Simulation summary

[DFT (r2SCAN)] KBa₂BiO₅ (space group Immm, orthorhombic), -2% (010) biaxial strain: calculated minimum direct band gap = 2.211 eV
[rVV10] Ge₂Sb₂S₂Te₃ (space group R3m, rhombohedral): calculated minimum direct band gap = 0.508 eV
[hybrid DFT (HSE06)] MgZn2SSe2 (space group Cmc21): calculated minimum direct band gap = 3.152 eV
[evGW@r²SCAN] CsLiMgS₂ (space group C2/m, monoclinic): calculated minimum direct band gap = 5.624 eV